Within r2SCAN meta-GGA, MnCo4Al5 (P4/mmm) is found to have a vib. free energy (50 K) of 51 meV atom⁻¹, a vib. free energy (100 K) of 50 meV atom⁻¹, a vib. free energy (200 K) of 41 meV atom⁻¹, a vib. free energy (298 K) of 24 meV atom⁻¹, a vib. free energy (600 K) of -70 meV atom⁻¹ and a vib. free energy (1000 K) of -252 meV atom⁻¹. AgScHfS4 (Imma) was studied in r2SCAN meta-GGA, where its vib. free energy (50 K) equals 37 meV atom⁻¹, its vib. free energy (100 K) equals 33 meV atom⁻¹, its vib. free energy (200 K) equals 15 meV atom⁻¹, its vib. free energy (298 K) equals -12 meV atom⁻¹, its vib. free energy (600 K) equals -139 meV atom⁻¹ and its vib. free energy (1000 K) equals -365 meV atom⁻¹.